Computed values

Formula, Symmetry, Theory, Electron effective mass m* [m_e]
monoclinic TeO2, "P2_1/c, monoclinic", DFT-r2SCAN, 0.69